Simulation summary

[r2SCAN meta-GGA] SrSiTeO6 [No. 149]: bulk modulus = 122 GPa
[r2SCAN meta-GGA] Ti5Ge2Sb2 [No. 64]: bulk modulus = 118 GPa
[r2SCAN meta-GGA] Fe2Sc2S5 [No. 36]: bulk modulus = 88 GPa
[r²SCAN+rVV10] laitakarite (Bi4Se3): bulk modulus = 38 GPa
[r²SCAN+rVV10] Ac2Cu [No. 12]: bulk modulus = 34 GPa
[r2SCAN meta-GGA] Cu5Zn2Ge [No. 139]: bulk modulus = 138 GPa
[r2SCAN meta-GGA] HfZrMo4 [No. 216]: bulk modulus = 201 GPa
[r²SCAN+U] MnNbCl6 [No. 163]: bulk modulus = 10 GPa